Computed values

r²SCAN gives neutral Va_O in trigonal Zr2O in P-3m1, #164 (oxygen-rich, 27 atoms/cell) a formation enthalpy of 5.4 eV.